We ran MACE-MPA-0 (machine-learned potential) on FeCo3Ga2 (space group P-3m1, No. 164) and found that its elastic constant C44 is 77.49 GPa and its Poisson's ratio (Hill average) is 0.303.
When MgCu3O4 (space group Pm-3m, No. 221) is calculated with PBEsol (remark: doubtful: the cell and its end members may not have kept one structure), the energy of mixing from MgO and CuO in the Fm-3m structure is -23.88 meV/atom.
When the (010) surface plane of Te (space group P212121, No. 19) (12.7 Å thick film) is calculated with r2SCAN, the electron affinity is 4.15 eV. As measured, Te (P3121) has an electron affinity of 4.6 eV.
We ran r2SCAN on Sn substituting for Ti (site 3 of 3) in Ti5Ga2N3 (space group R-3m) (20% Sn) and found that its density of states within about 0.4 eV of the Fermi level is 0.378 states/eV per atom.
When an antimony-on-selenium substitution (site 2 of 5) in Cd8S3Se5 (space group P3m1, No. 156) (1 of 15 replaced) is calculated with HSE06, the calculated gap between filled and empty levels is 0.000 eV.
We ran mTASK on In2Ga4Te5Se (space group Cm, No. 8) and found that its mean electron mass is 0.37 m_e.
When Pd3Zn2Al2 (space group R-3m) is calculated with PBEsol, the energy of formation is -0.64 eV/atom.
We ran r2SCAN on Zr4FeCo (space group I422, No. 97) and found that its density of states within about 0.4 eV of the Fermi level is 0.936 states/eV per atom.
When a neutral rhodium-on-hafnium antisite defect in HfRhNiSn (space group F-43m, No. 216) (cell size N_atoms = 32) is calculated with PBEsol, the density of states within about 0.4 eV of the Fermi level is 0.698 states/eV per atom.
When a neutral chlorine-on-bromine antisite defect (site 2 of 3) in OsClBr3 (space group Cc, No. 9) (30-atom supercell, referenced to the pure elements) is calculated with HSE06 (remark: doubtful: it includes the strain energy of another functional's geometry), the defect formation energy is -0.28 eV.
We ran PBEsol+D3 on Sn substituting for As (site 1 of 5) in Ga3Al2As5 (space group Cm) (1 in 15) and found that its calculated gap between filled and empty levels is 0.000 eV.
We ran HSE06 on a slab model of the (100) surface of YMnPdSi2 (around 8 angstroms thick, outermost manganese swapped out for copper) and found that its density of states within about 0.2 eV of the Fermi level is 0.386 states/eV per atom, its spin polarisation near the Fermi level is 2.06 % and its largest spin moment on one atom is 3.812 μB.
When a gallium-on-germanium substitution (next to 5 Ni and 4 Pt) in PtNi3Ge2 (space group P4mm, No. 99) (25% Ga doping) is calculated with r2SCAN, the density of states within about 0.4 eV of the Fermi level is 0.329 states/eV per atom.
When a neutral indium vacancy in InGeI3 (space group Cmcm, No. 63) (30-atom supercell, referenced to the pure elements) is calculated with PET-OMat-S (machine-learned potential), the defect formation energy is 0.63 eV.
We ran r2SCAN on a bismuth-on-tantalum substitution in TaCr2 (space group Fd-3m, No. 227) (1 of 8 replaced) and found that its lattice constant a is 6.904 Å, its mean distance from the doped site to its 16 nearest neighbours is 2.908 Å and its change in volume per atom is 0.947 %.
When the (110) surface plane of Y3ScIr4 (space group P4/mmm, No. 123) (11.6 Å thick film) is calculated with r2SCAN, the surface energy is 1.69 J/m2.
We ran SCAN+rVV10 on GaO (space group Immm) (remark: doubtful: it includes the strain energy of another functional's geometry) and found that its energy of formation is -1.72 eV/atom.
When the (001) surface plane of Y2PtSi (space group P21/m, No. 11) (21.9 Å thick film) is calculated with HSE06, the density of states within about 0.2 eV of the Fermi level is 0.236 states/eV per atom.
We ran rMS-RPBEl on the (11-20) surface plane of IrF3 (space group R-3c, No. 167) (12.4 Å thick film) (remark: doubtful: it includes the strain energy of another functional's geometry) and found that its surface energy is 1.02 J/m2.
When the (100) surface plane of Ni6SnTeSe (space group I4mm, No. 107) (7.4 Å thick film) is calculated with BEEF-vdW (remark: doubtful: it includes the strain energy of another functional's geometry), the surface energy is 1.13 J/m2.
When a neutral calcium vacancy (site 2 of 2) in Ca4Mg3H14 (space group P31m, No. 157) (63-atom supercell, referenced to the pure elements) is calculated with HSE06 (remark: doubtful: it includes the strain energy of another functional's geometry), the defect formation energy is 7.78 eV.
We ran HSE06 on the (11-20) surface plane of YGaSe2 (space group R-3m, No. 166) (6.0 Å thick film) and found that its mean distance to the nearest neighbour is 2.816 Å, its distance between the film's outermost nuclei is 4.120 Å and its shortest distance between two atoms is 2.699 Å.
When the (100) surface plane of UGeTe (space group I4/mmm, No. 139) (4.1 Å thick film) is calculated with LDA, the work function is 4.71 eV.
When the (10-10) surface plane of ScCoGe (space group P-62m, No. 189) (11.0 Å thick film) is calculated with PBEsol, the surface energy is 2.18 J/m2.